Computed values

V6GaIr [Pm-3, #200] ((1+1) SL) was studied in MACE-MPA-0 (machine-learned potential), where its bulk modulus B equals 175 GPa. Within MACE-MPA-0 (machine-learned potential), ScPtPdZn [I-4m2, #119] is found to have a bulk modulus B of 142 GPa.